Calculated properties

Mg6Pd2Ga (P-3m1, No. 164) by PET-MAD-S 1.6 (machine-learned potential) → volume 18.0 Å^3/atom
V2AlC (R-3m, No. 166) by WC → density of states within about 0.2 eV of the Fermi energy 0.827 states/eV per atom, avg. Fermi velocity v_F 2.476 10⁵ m/s